DFT results

* TiC/HfO2/SiO2 MOS structure (t_HfO2 = 2.1 nm, t_SiO2 = 0.7 nm) containing 3 oxygen-plane and 4 contact-plane vacancies plus 1 second-plane N: VASP (PBE) threshold voltage 0.918 V, log10 of the gate leakage -11.4 A/cm², channel charge 0.000159 10¹²/cm², effective work function 5.13 eV
* TiN/HfO2 (1.8 nm)/SiO2 (0.4 nm) stack with 1 Sc in the cap plane, 3 N in the O plane and 4 Ru in the contact plane: VASP (PBE) threshold voltage 0.776 V, log10 of the gate leakage -5.67 A/cm², channel charge 0.0689 10¹²/cm², effective work function 4.97 eV